Relaxed structures from a DFT study of Rh(CH2CHCHCH2)Cp adsorbed on Rh(211) precovered with 7.3 CO per nm²

They can include metastable forms and reference structures, such as a clean host or a free molecule. Learned potentials proposed many of the starting structures, and made any amorphous part.

A slab (C22H11O13Rh121), relaxed in rev-vdW-DF2 with the first 60 atoms held:
167
Lattice="13.4753 0 0 -2.6951 13.2031 0 0 0 30" pbc="T T F"
Rh 6.738 0 6
Rh -0.27 1.32 6
Rh 6.199 2.641 6
Rh -0.808 3.961 6
Rh 5.66 5.281 6
Rh -1.347 6.601 6
Rh 5.121 7.922 6
Rh -1.887 9.242 6
Rh 4.582 10.562 6
Rh -2.426 11.883 6
Rh 2.156 0.44 6.778
Rh 8.624 1.76 6.778
Rh 1.617 3.081 6.778
Rh 8.085 4.401 6.778
Rh 1.078 5.721 6.778
Rh 7.546 7.042 6.778
Rh 0.539 8.362 6.778
Rh 7.007 9.682 6.778
Rh 0 11.002 6.778
Rh 6.468 12.323 6.778
Rh 11.05 0.88 7.556
Rh 4.043 2.2 7.556
Rh 10.511 3.521 7.556
Rh 3.504 4.841 7.556
Rh 9.972 6.161 7.556
Rh 2.965 7.482 7.556
Rh 9.433 8.802 7.556
Rh 2.426 10.122 7.556
Rh 8.894 11.443 7.556
Rh 1.887 12.763 7.556
Rh 0 0 8.334
Rh 6.468 1.32 8.334
Rh -0.539 2.641 8.334
Rh 5.929 3.961 8.334
Rh -1.078 5.281 8.334
Rh 5.39 6.601 8.334
Rh -1.617 7.922 8.334
Rh 4.851 9.242 8.334
Rh -2.156 10.562 8.334
Rh 4.312 11.883 8.334
Rh 8.894 0.44 9.112
Rh 1.887 1.76 9.112
Rh 8.355 3.081 9.112
Rh 1.347 4.401 9.112
Rh 7.816 5.721 9.112
Rh 0.808 7.042 9.112
Rh 7.277 8.362 9.112
Rh 0.27 9.682 9.112
Rh 6.738 11.002 9.112
Rh -0.269 12.323 9.112
Rh 4.312 0.88 9.89
Rh 10.78 2.2 9.89
Rh 3.773 3.521 9.89
Rh 10.241 4.841 9.89
Rh 3.234 6.161 9.89
Rh 9.702 7.482 9.89
Rh 2.695 8.802 9.89
Rh 9.163 10.122 9.89
Rh 2.156 11.443 9.89
Rh 8.624 12.763 9.89
Rh 6.728 0.005 10.65
Rh 12.121 6.589 10.645
Rh 11.581 9.24 10.63
Rh 4.567 10.558 10.641
Rh 11.035 11.887 10.649
Rh 13.195 1.321 10.656
Rh 6.191 2.643 10.655
Rh 12.662 3.96 10.651
Rh 5.65 5.281 10.655
Rh 5.114 7.912 10.655
Rh 2.138 0.443 11.422
Rh 8.597 1.757 11.422
Rh 1.585 3.074 11.434
Rh 8.049 4.397 11.429
Rh 1.067 5.71 11.418
Rh 7.526 7.037 11.432
Rh 0.529 8.351 11.4
Rh 6.988 9.675 11.409
Rh -0.004 11.005 11.393
Rh 6.45 12.327 11.398
Rh 11.047 0.885 12.198
Rh 4.029 2.194 12.217
Rh 10.501 3.52 12.195
Rh 3.496 4.838 12.215
Rh 9.964 6.163 12.205
Rh 2.976 7.466 12.195
Rh 9.434 8.808 12.206
Rh 2.444 10.119 12.183
Rh 8.903 11.441 12.198
Rh 1.889 12.775 12.188
Rh 12.888 2.632 12.969
Rh 5.876 3.948 12.967
Rh -1.619 7.94 12.968
Rh 4.843 9.26 12.988
Rh -2.147 10.553 12.963
Rh 4.306 11.858 12.973
Rh 6.434 1.303 13.111
Rh 12.353 5.284 13.093
Rh 5.365 6.611 13.121
Rh 10.722 13.179 13.104
Rh 8.874 0.414 13.744
Rh 0.773 7.035 13.727
Rh 0.212 9.668 13.713
Rh 6.711 10.995 13.691
Rh -0.308 12.313 13.726
Rh 7.281 8.395 13.767
Rh 1.803 1.755 13.888
Rh 8.298 3.078 13.866
Rh 1.277 4.375 13.883
Rh 7.788 5.699 13.869
Rh 10.219 4.783 14.5
Rh 9.795 7.493 14.479
Rh 2.644 8.759 14.522
Rh 9.212 10.083 14.486
Rh 2.096 11.446 14.502
Rh 8.522 12.749 14.543
Rh 4.299 0.846 14.608
Rh 10.845 2.173 14.623
Rh 3.813 3.522 14.58
Rh 3.232 6.16 14.607
C 0.995 0.098 14.893
C 7.493 1.476 14.894
C -0.124 5.594 14.892
C 6.461 6.893 14.913
C 1.149 2.995 15.354
C 7.899 4.386 15.402
C 1.317 9.895 15.612
H -2.097 10.431 15.902
O 7.252 1.281 16.045
C 10.827 3.576 16.026
C 4.007 4.939 16.027
O -0.447 5.711 16.031
H 4.613 11.821 15.988
O -1.952 13.065 16.032
C 11.322 0.85 16.067
C 4.125 2.183 16.099
O 6.179 7.008 16.065
C 2.972 7.55 16.08
H 11.822 8.091 16.134
C 2.08 12.678 16.067
C 10.768 8.381 16.222
C 10.505 9.82 16.163
Rh 7.4 10.862 16.189
H 5.023 9.173 16.372
O 0.812 2.926 16.473
O 7.649 4.322 16.548
C 9.844 7.387 16.629
O 0.721 9.786 16.633
C 5.306 11.382 16.699
C 5.519 9.979 16.904
H 10.227 6.43 16.992
H 8.839 7.651 16.974
C 9.497 10.462 16.988
O 4.373 5.013 17.131
O 11.528 0.818 17.222
O 10.934 3.791 17.172
O 2.967 7.599 17.249
O 2.236 12.63 17.225
O 4.084 2.192 17.265
H 9.761 11.483 17.281
C 6.17 12.099 17.582
H 6.252 13.18 17.654
H 9.161 9.832 17.817
C 6.508 9.825 17.924
H 6.874 8.875 18.306
C 6.915 11.139 18.334
H 7.674 11.377 19.076

A slab (C22H11O13Rh121), relaxed in rev-vdW-DF2 with the first 60 atoms held:
167
Lattice="13.4753 0 0 -2.6951 13.2031 0 0 0 30" pbc="T T F"
Rh 6.738 0 6
Rh -0.27 1.32 6
Rh 6.199 2.641 6
Rh -0.808 3.961 6
Rh 5.66 5.281 6
Rh -1.347 6.601 6
Rh 5.121 7.922 6
Rh -1.887 9.242 6
Rh 4.582 10.562 6
Rh -2.426 11.883 6
Rh 2.156 0.44 6.778
Rh 8.624 1.76 6.778
Rh 1.617 3.081 6.778
Rh 8.085 4.401 6.778
Rh 1.078 5.721 6.778
Rh 7.546 7.042 6.778
Rh 0.539 8.362 6.778
Rh 7.007 9.682 6.778
Rh 0 11.002 6.778
Rh 6.468 12.323 6.778
Rh 11.05 0.88 7.556
Rh 4.043 2.2 7.556
Rh 10.511 3.521 7.556
Rh 3.504 4.841 7.556
Rh 9.972 6.161 7.556
Rh 2.965 7.482 7.556
Rh 9.433 8.802 7.556
Rh 2.426 10.122 7.556
Rh 8.894 11.443 7.556
Rh 1.887 12.763 7.556
Rh 0 0 8.334
Rh 6.468 1.32 8.334
Rh -0.539 2.641 8.334
Rh 5.929 3.961 8.334
Rh -1.078 5.281 8.334
Rh 5.39 6.601 8.334
Rh -1.617 7.922 8.334
Rh 4.851 9.242 8.334
Rh -2.156 10.562 8.334
Rh 4.312 11.883 8.334
Rh 8.894 0.44 9.112
Rh 1.887 1.76 9.112
Rh 8.355 3.081 9.112
Rh 1.347 4.401 9.112
Rh 7.816 5.721 9.112
Rh 0.808 7.042 9.112
Rh 7.277 8.362 9.112
Rh 0.27 9.682 9.112
Rh 6.738 11.002 9.112
Rh -0.269 12.323 9.112
Rh 4.312 0.88 9.89
Rh 10.78 2.2 9.89
Rh 3.773 3.521 9.89
Rh 10.241 4.841 9.89
Rh 3.234 6.161 9.89
Rh 9.702 7.482 9.89
Rh 2.695 8.802 9.89
Rh 9.163 10.122 9.89
Rh 2.156 11.443 9.89
Rh 8.624 12.763 9.89
Rh 12.662 3.961 10.641
Rh 12.124 6.591 10.643
Rh 11.585 9.236 10.637
Rh 4.568 10.557 10.642
Rh 11.037 11.884 10.649
Rh 6.727 0.003 10.651
Rh 13.196 1.318 10.655
Rh 6.192 2.643 10.655
Rh 5.648 5.282 10.657
Rh 5.116 7.912 10.658
Rh 2.139 0.44 11.421
Rh 8.598 1.756 11.421
Rh 1.593 3.072 11.429
Rh 8.049 4.398 11.429
Rh 1.063 5.709 11.42
Rh 7.526 7.037 11.428
Rh 0.538 8.34 11.439
Rh 6.985 9.676 11.409
Rh -0.003 10.999 11.4
Rh 6.449 12.327 11.401
Rh 11.047 0.886 12.199
Rh 4.034 2.189 12.216
Rh 10.5 3.517 12.182
Rh 3.505 4.841 12.205
Rh 9.959 6.173 12.204
Rh 2.959 7.464 12.207
Rh 9.435 8.811 12.203
Rh 2.443 10.117 12.187
Rh 8.903 11.448 12.197
Rh 1.89 12.774 12.191
Rh 12.891 2.643 12.981
Rh 5.881 3.948 12.968
Rh 12.371 5.264 12.985
Rh 11.852 7.924 12.979
Rh 4.841 9.261 12.991
Rh -2.149 10.549 12.966
Rh 4.308 11.86 12.974
Rh 6.438 1.309 13.113
Rh 5.361 6.609 13.125
Rh 10.722 13.177 13.104
Rh 8.874 0.422 13.748
Rh 0.21 9.671 13.722
Rh 6.716 11.001 13.699
Rh -0.31 12.31 13.731
Rh 1.301 4.36 13.775
Rh 0.707 6.98 13.837
Rh 7.281 8.39 13.757
Rh 1.803 1.748 13.881
Rh 8.314 3.087 13.861
Rh 7.799 5.705 13.866
Rh 10.261 4.803 14.47
Rh 9.792 7.513 14.49
Rh 2.659 8.753 14.515
Rh 9.178 10.098 14.473
Rh 2.099 11.443 14.508
Rh 4.299 0.843 14.607
Rh 10.858 2.197 14.618
Rh 3.809 3.518 14.573
Rh 3.222 6.147 14.607
Rh 8.526 12.767 14.553
C 0.997 0.112 14.898
C 7.497 1.5 14.896
C 6.471 6.889 14.915
C 1.085 3.048 15.275
C 7.988 4.406 15.408
C 0.16 6.537 15.545
C 1.352 9.894 15.624
H 11.271 10.557 15.928
O 7.248 1.312 16.046
C 11.05 3.674 15.954
C 4.042 4.927 16.012
H 4.618 11.882 15.96
O -1.958 13.096 16.039
C 11.302 0.881 16.073
C 4.033 2.167 16.093
O 6.2 7.017 16.069
C 3.094 7.581 16.068
C 2.083 12.685 16.07
H 11.754 8.253 16.152
C 10.693 8.502 16.241
C 10.406 9.935 16.199
Rh 7.404 10.912 16.21
H 5.025 9.231 16.301
O 0.739 3.037 16.396
O 7.776 4.351 16.562
O -0.165 6.301 16.627
C 9.804 7.474 16.641
O 0.756 9.767 16.643
C 5.295 11.431 16.68
C 5.505 10.025 16.863
H 10.217 6.534 17.016
H 8.786 7.705 16.972
O 11.331 3.925 17.063
O 4.437 4.999 17.106
C 9.429 10.558 17.076
O 11.486 0.862 17.232
O 3.163 7.645 17.235
O 2.241 12.642 17.228
O 3.913 2.17 17.254
H 9.699 11.577 17.371
C 6.133 12.131 17.599
H 8.909 0.008 17.692
C 6.466 9.852 17.906
H 9.14 9.92 17.917
H 6.821 8.896 18.282
C 6.858 11.159 18.353
H 7.593 11.384 19.122

A slab (C22H11O13Rh121), relaxed in rev-vdW-DF2 with the first 60 atoms held:
167
Lattice="13.4753 0 0 -2.6951 13.2031 0 0 0 30" pbc="T T F"
Rh 6.738 0 6
Rh -0.27 1.32 6
Rh 6.199 2.641 6
Rh -0.808 3.961 6
Rh 5.66 5.281 6
Rh -1.347 6.601 6
Rh 5.121 7.922 6
Rh -1.887 9.242 6
Rh 4.582 10.562 6
Rh -2.426 11.883 6
Rh 2.156 0.44 6.778
Rh 8.624 1.76 6.778
Rh 1.617 3.081 6.778
Rh 8.085 4.401 6.778
Rh 1.078 5.721 6.778
Rh 7.546 7.042 6.778
Rh 0.539 8.362 6.778
Rh 7.007 9.682 6.778
Rh 0 11.002 6.778
Rh 6.468 12.323 6.778
Rh 11.05 0.88 7.556
Rh 4.043 2.2 7.556
Rh 10.511 3.521 7.556
Rh 3.504 4.841 7.556
Rh 9.972 6.161 7.556
Rh 2.965 7.482 7.556
Rh 9.433 8.802 7.556
Rh 2.426 10.122 7.556
Rh 8.894 11.443 7.556
Rh 1.887 12.763 7.556
Rh 0 0 8.334
Rh 6.468 1.32 8.334
Rh -0.539 2.641 8.334
Rh 5.929 3.961 8.334
Rh -1.078 5.281 8.334
Rh 5.39 6.601 8.334
Rh -1.617 7.922 8.334
Rh 4.851 9.242 8.334
Rh -2.156 10.562 8.334
Rh 4.312 11.883 8.334
Rh 8.894 0.44 9.112
Rh 1.887 1.76 9.112
Rh 8.355 3.081 9.112
Rh 1.347 4.401 9.112
Rh 7.816 5.721 9.112
Rh 0.808 7.042 9.112
Rh 7.277 8.362 9.112
Rh 0.27 9.682 9.112
Rh 6.738 11.002 9.112
Rh -0.269 12.323 9.112
Rh 4.312 0.88 9.89
Rh 10.78 2.2 9.89
Rh 3.773 3.521 9.89
Rh 10.241 4.841 9.89
Rh 3.234 6.161 9.89
Rh 9.702 7.482 9.89
Rh 2.695 8.802 9.89
Rh 9.163 10.122 9.89
Rh 2.156 11.443 9.89
Rh 8.624 12.763 9.89
Rh 6.729 0.001 10.649
Rh 12.115 6.595 10.633
Rh 11.577 9.24 10.626
Rh 4.565 10.558 10.641
Rh 11.033 11.884 10.646
Rh 13.196 1.321 10.655
Rh 6.192 2.641 10.662
Rh 12.655 3.958 10.652
Rh 5.65 5.278 10.661
Rh 5.104 7.913 10.658
Rh 2.133 0.44 11.415
Rh 8.598 1.758 11.414
Rh 1.596 3.075 11.421
Rh 8.056 4.399 11.429
Rh 1.045 5.705 11.412
Rh 7.528 7.039 11.42
Rh 0.53 8.355 11.399
Rh 6.984 9.673 11.405
Rh -0.008 11.003 11.39
Rh 6.449 12.321 11.393
Rh 11.055 0.892 12.2
Rh 4.035 2.198 12.219
Rh 10.5 3.513 12.201
Rh 3.522 4.834 12.21
Rh 9.954 6.171 12.202
Rh 2.963 7.469 12.192
Rh 9.431 8.812 12.203
Rh 2.437 10.121 12.186
Rh 8.899 11.445 12.194
Rh 1.886 12.772 12.188
Rh -1.605 7.939 12.977
Rh 4.839 9.264 12.984
Rh 11.32 10.543 12.959
Rh 4.305 11.848 12.974
Rh 6.417 1.268 13.095
Rh 12.89 2.649 13.072
Rh 5.883 3.953 13.066
Rh -1.084 5.322 13.1
Rh 5.341 6.622 13.095
Rh 10.721 13.165 13.091
Rh 8.873 0.388 13.735
Rh 0.786 7.044 13.676
Rh 0.21 9.675 13.717
Rh 6.709 10.986 13.697
Rh -0.309 12.293 13.73
Rh 8.297 3.044 13.841
Rh 1.33 4.412 13.752
Rh 7.791 5.728 13.832
Rh 7.271 8.391 13.771
Rh 1.825 1.731 13.851
Rh 10.234 4.823 14.526
Rh 9.779 7.511 14.486
Rh 2.642 8.763 14.526
Rh 9.181 10.095 14.468
Rh 2.095 11.453 14.51
Rh 8.522 12.747 14.549
Rh 4.281 0.86 14.612
Rh 10.751 2.14 14.617
Rh 3.739 3.498 14.584
Rh 3.154 6.17 14.6
C 1.004 0.065 14.872
C 7.491 1.374 14.867
C 0.448 2.929 14.878
C 6.984 4.186 14.94
C 6.391 6.941 14.881
C 12.017 5.561 15.065
C 1.337 9.897 15.627
H 11.314 10.505 15.902
O 7.254 1.221 16.025
O 0.125 2.946 16.02
C 10.181 3.424 16.018
C 3.042 4.763 16.033
O 6.086 6.956 16.033
H 4.575 11.757 15.982
O -1.955 13.102 16.022
C 11.266 0.838 16.079
C 4.219 2.233 16.101
O 6.612 4.116 16.061
O -0.905 5.885 16.055
C 3.048 7.579 16.083
C 2.023 12.683 16.078
H 11.722 8.172 16.207
C 10.432 9.914 16.18
Rh 7.403 10.892 16.207
C 10.67 8.474 16.257
H 5.08 9.133 16.424
C 9.712 7.505 16.644
O 0.735 9.78 16.643
C 5.284 11.358 16.702
H 8.701 7.804 16.936
C 5.544 9.968 16.936
H 10.052 6.548 17.043
C 9.462 10.579 17.036
O 9.89 3.538 17.148
O 2.668 4.674 17.136
O 11.465 0.84 17.235
O 3.146 7.641 17.247
O 2.136 12.631 17.24
O 4.36 2.28 17.257
H 9.74 11.606 17.291
H 8.86 0.003 17.62
C 6.12 12.122 17.571
H 9.177 9.975 17.904
C 6.535 9.87 17.961
C 6.896 11.206 18.344
H 6.93 8.943 18.37
H 7.642 11.486 19.084

A slab (C22H11O13Rh121), relaxed in rev-vdW-DF2 with the first 60 atoms held:
167
Lattice="13.4753 0 0 -2.6951 13.2031 0 0 0 30" pbc="T T F"
Rh 6.738 0 6
Rh -0.27 1.32 6
Rh 6.199 2.641 6
Rh -0.808 3.961 6
Rh 5.66 5.281 6
Rh -1.347 6.601 6
Rh 5.121 7.922 6
Rh -1.887 9.242 6
Rh 4.582 10.562 6
Rh -2.426 11.883 6
Rh 2.156 0.44 6.778
Rh 8.624 1.76 6.778
Rh 1.617 3.081 6.778
Rh 8.085 4.401 6.778
Rh 1.078 5.721 6.778
Rh 7.546 7.042 6.778
Rh 0.539 8.362 6.778
Rh 7.007 9.682 6.778
Rh 0 11.002 6.778
Rh 6.468 12.323 6.778
Rh 11.05 0.88 7.556
Rh 4.043 2.2 7.556
Rh 10.511 3.521 7.556
Rh 3.504 4.841 7.556
Rh 9.972 6.161 7.556
Rh 2.965 7.482 7.556
Rh 9.433 8.802 7.556
Rh 2.426 10.122 7.556
Rh 8.894 11.443 7.556
Rh 1.887 12.763 7.556
Rh 0 0 8.334
Rh 6.468 1.32 8.334
Rh -0.539 2.641 8.334
Rh 5.929 3.961 8.334
Rh -1.078 5.281 8.334
Rh 5.39 6.601 8.334
Rh -1.617 7.922 8.334
Rh 4.851 9.242 8.334
Rh -2.156 10.562 8.334
Rh 4.312 11.883 8.334
Rh 8.894 0.44 9.112
Rh 1.887 1.76 9.112
Rh 8.355 3.081 9.112
Rh 1.347 4.401 9.112
Rh 7.816 5.721 9.112
Rh 0.808 7.042 9.112
Rh 7.277 8.362 9.112
Rh 0.27 9.682 9.112
Rh 6.738 11.002 9.112
Rh -0.269 12.323 9.112
Rh 4.312 0.88 9.89
Rh 10.78 2.2 9.89
Rh 3.773 3.521 9.89
Rh 10.241 4.841 9.89
Rh 3.234 6.161 9.89
Rh 9.702 7.482 9.89
Rh 2.695 8.802 9.89
Rh 9.163 10.122 9.89
Rh 2.156 11.443 9.89
Rh 8.624 12.763 9.89
Rh 6.73 0.005 10.649
Rh 6.194 2.644 10.65
Rh 12.119 6.592 10.641
Rh 11.577 9.239 10.628
Rh 4.566 10.558 10.641
Rh 11.034 11.883 10.646
Rh 13.195 1.322 10.662
Rh 12.662 3.959 10.658
Rh 5.653 5.282 10.651
Rh 5.113 7.914 10.654
Rh 2.134 0.441 11.412
Rh 8.602 1.758 11.423
Rh 1.587 3.074 11.433
Rh 8.052 4.398 11.428
Rh 1.062 5.712 11.409
Rh 7.524 7.038 11.432
Rh 0.527 8.353 11.397
Rh 6.987 9.674 11.41
Rh -0.006 11 11.388
Rh 6.451 12.328 11.399
Rh 11.053 0.89 12.206
Rh 4.033 2.195 12.209
Rh 10.508 3.518 12.201
Rh 3.497 4.839 12.208
Rh 9.962 6.164 12.203
Rh 2.977 7.468 12.195
Rh 9.428 8.806 12.209
Rh 2.441 10.119 12.186
Rh 8.899 11.439 12.198
Rh 1.889 12.772 12.186
Rh 5.875 3.947 12.956
Rh 11.85 7.944 12.966
Rh 4.841 9.261 12.988
Rh -2.151 10.546 12.96
Rh 4.304 11.858 12.972
Rh 6.426 1.305 13.096
Rh 12.887 2.634 13.086
Rh 12.342 5.302 13.088
Rh 5.359 6.611 13.113
Rh 10.719 13.16 13.096
Rh 8.86 0.413 13.747
Rh 0.773 7.055 13.729
Rh 0.217 9.668 13.711
Rh 6.702 10.991 13.69
Rh -0.302 12.289 13.72
Rh 1.832 1.728 13.845
Rh 1.295 4.415 13.838
Rh 7.274 8.394 13.774
Rh 8.28 3.078 13.87
Rh 7.779 5.699 13.869
Rh 10.207 4.784 14.497
Rh 9.787 7.49 14.479
Rh 2.649 8.76 14.529
Rh 9.21 10.083 14.489
Rh 2.101 11.449 14.515
Rh 8.511 12.747 14.544
Rh 4.281 0.84 14.592
Rh 10.777 2.161 14.634
Rh 3.782 3.528 14.559
Rh 3.229 6.155 14.608
C 0.993 0.022 14.868
C 7.463 1.467 14.885
C -0.156 5.66 14.872
C 6.445 6.888 14.909
C 0.528 2.865 14.951
C 7.828 4.375 15.393
C 1.347 9.903 15.634
H -2.08 10.405 15.889
O 7.208 1.275 16.034
C 3.685 2.122 16.03
C 10.714 3.573 16.044
C 3.955 4.891 16.037
O -0.459 5.714 16.021
H 4.554 11.68 15.981
O -1.951 13.052 16.018
C 11.257 0.826 16.081
O 0.191 2.8 16.083
O 6.147 6.981 16.059
C 2.971 7.544 16.083
H 11.81 8.062 16.147
C 2.071 12.707 16.071
C 10.759 8.366 16.226
C 10.514 9.807 16.154
Rh 7.387 10.859 16.188
O 7.561 4.31 16.534
H 5.088 9.074 16.502
C 9.818 7.386 16.63
O 0.737 9.789 16.645
C 5.278 11.31 16.703
H 10.185 6.426 16.999
H 8.815 7.666 16.967
C 5.553 9.931 16.979
C 9.508 10.469 16.965
O 3.346 2.077 17.148
O 4.299 4.934 17.15
O 11.443 0.8 17.239
O 10.772 3.772 17.196
H 9.775 11.494 17.241
O 2.223 12.687 17.23
O 2.965 7.587 17.253
C 6.123 12.11 17.531
H 6.155 13.195 17.545
H 9.165 9.855 17.802
C 6.565 9.875 17.985
C 6.925 11.226 18.318
H 6.979 8.964 18.412
H 7.685 11.536 19.031

A slab (C22H11O13Rh121), relaxed in rev-vdW-DF2 with the first 60 atoms held:
167
Lattice="13.4753 0 0 -2.6951 13.2031 0 0 0 30" pbc="T T F"
Rh 6.738 0 6
Rh -0.27 1.32 6
Rh 6.199 2.641 6
Rh -0.808 3.961 6
Rh 5.66 5.281 6
Rh -1.347 6.601 6
Rh 5.121 7.922 6
Rh -1.887 9.242 6
Rh 4.582 10.562 6
Rh -2.426 11.883 6
Rh 2.156 0.44 6.778
Rh 8.624 1.76 6.778
Rh 1.617 3.081 6.778
Rh 8.085 4.401 6.778
Rh 1.078 5.721 6.778
Rh 7.546 7.042 6.778
Rh 0.539 8.362 6.778
Rh 7.007 9.682 6.778
Rh 0 11.002 6.778
Rh 6.468 12.323 6.778
Rh 11.05 0.88 7.556
Rh 4.043 2.2 7.556
Rh 10.511 3.521 7.556
Rh 3.504 4.841 7.556
Rh 9.972 6.161 7.556
Rh 2.965 7.482 7.556
Rh 9.433 8.802 7.556
Rh 2.426 10.122 7.556
Rh 8.894 11.443 7.556
Rh 1.887 12.763 7.556
Rh 0 0 8.334
Rh 6.468 1.32 8.334
Rh -0.539 2.641 8.334
Rh 5.929 3.961 8.334
Rh -1.078 5.281 8.334
Rh 5.39 6.601 8.334
Rh -1.617 7.922 8.334
Rh 4.851 9.242 8.334
Rh -2.156 10.562 8.334
Rh 4.312 11.883 8.334
Rh 8.894 0.44 9.112
Rh 1.887 1.76 9.112
Rh 8.355 3.081 9.112
Rh 1.347 4.401 9.112
Rh 7.816 5.721 9.112
Rh 0.808 7.042 9.112
Rh 7.277 8.362 9.112
Rh 0.27 9.682 9.112
Rh 6.738 11.002 9.112
Rh -0.269 12.323 9.112
Rh 4.312 0.88 9.89
Rh 10.78 2.2 9.89
Rh 3.773 3.521 9.89
Rh 10.241 4.841 9.89
Rh 3.234 6.161 9.89
Rh 9.702 7.482 9.89
Rh 2.695 8.802 9.89
Rh 9.163 10.122 9.89
Rh 2.156 11.443 9.89
Rh 8.624 12.763 9.89
Rh 6.72 -0.001 10.649
Rh 13.193 1.315 10.649
Rh 6.184 2.638 10.649
Rh 12.654 3.958 10.634
Rh 5.636 5.277 10.64
Rh 5.106 7.92 10.638
Rh 4.566 10.562 10.636
Rh 12.107 6.599 10.653
Rh 11.57 9.238 10.656
Rh 11.031 11.88 10.657
Rh 2.138 0.432 11.422
Rh 8.603 1.757 11.421
Rh 1.592 3.07 11.409
Rh 8.062 4.396 11.404
Rh 1.054 5.719 11.404
Rh 7.525 7.034 11.408
Rh 0.519 8.358 11.422
Rh 6.986 9.683 11.415
Rh -0.03 10.993 11.406
Rh 6.442 12.321 11.409
Rh 11.051 0.884 12.205
Rh 4.049 2.194 12.207
Rh 10.518 3.52 12.182
Rh 3.5 4.837 12.178
Rh 9.977 6.166 12.208
Rh 2.971 7.484 12.201
Rh 9.433 8.798 12.199
Rh 2.424 10.125 12.185
Rh 8.896 11.45 12.201
Rh 1.886 12.77 12.209
Rh -0.541 2.66 12.983
Rh 5.921 3.982 12.979
Rh -1.072 5.259 12.977
Rh 5.387 6.611 12.992
Rh 4.861 9.238 12.992
Rh 11.305 10.557 12.978
Rh 4.301 11.864 12.977
Rh 6.435 1.332 13.107
Rh 11.819 7.91 13.103
Rh 10.733 13.19 13.083
Rh 1.334 4.4 13.694
Rh 7.767 5.713 13.699
Rh 7.227 8.338 13.688
Rh 6.672 11.001 13.711
Rh 8.852 0.423 13.76
Rh 1.838 1.776 13.772
Rh 8.346 3.125 13.752
Rh 0.798 6.998 13.76
Rh 0.256 9.697 13.769
Rh -0.295 12.281 13.766
Rh 3.766 3.534 14.539
Rh 10.253 4.851 14.538
Rh 2.75 8.816 14.537
Rh 9.089 10.088 14.535
Rh 4.275 0.855 14.579
Rh 10.845 2.231 14.559
Rh 3.259 6.142 14.555
Rh 9.607 7.478 14.601
Rh 2.206 11.442 14.578
Rh 8.523 12.773 14.571
C 0.996 0.208 14.841
C -0.567 8.092 14.847
C 7.521 1.574 14.861
C 11.469 3.746 15.74
C 4.332 4.983 15.838
C 3.406 10.276 15.754
C 8.099 11.27 15.863
O 0.728 0.143 16.001
O 7.295 1.567 16.028
C 3.677 2.164 16.014
C 2.859 7.449 16.025
O -0.82 8.005 16.011
C 9.676 8.919 16.038
C 2.238 12.842 16.049
C 11.173 0.918 16.077
C 9.832 6.097 16.066
O 12.198 3.934 16.637
O 4.128 10.399 16.668
H -1.243 10.663 16.723
O 4.973 5.1 16.808
O 7.577 11.139 16.908
O 3.358 2.132 17.142
O 11.252 0.946 17.243
O 9.733 6.022 17.231
O 2.687 7.434 17.188
O 9.923 9.016 17.181
H 0.993 9.216 17.208
O 2.513 12.907 17.183
C -0.498 10.871 17.488
C 0.686 10.108 17.742
C -0.563 11.917 18.462
H -1.346 12.668 18.533
H 11.394 7.655 18.745
C 1.366 10.693 18.856
H 2.313 10.356 19.269
C 0.587 11.809 19.306
Rh -0.594 9.953 19.535
H 0.202 7.196 19.62
H 10.063 9.521 19.643
C 11.737 8.137 19.663
H 0.839 12.475 20.126
C -0.444 7.88 20.173
C 10.962 9.226 20.187
H -0.208 7.986 21.235
C -1.987 10.044 21.213
H 10.97 10.972 21.455
H -1.374 9.633 22.02
